r²SCAN predicts that rhombohedral manganese nickel germanide Mn2Ni3Ge (R-3m) has a PDOS(EF) of manganese 3d orbitals per eV per atom of Mn of 0.42, a PDOS(EF) of nickel 3d orbitals per eV per atom of Ni of 0.61, a PDOS(EF) of germanium 4s orbitals per eV per atom of Ge of 0.032 and a PDOS(EF) of germanium 4p orbitals per eV per atom of Ge of 0.34.

r2SCAN+rVV10 gives CsAgB2Br8 (P-3) a volume of 27.9 Å³ per atom.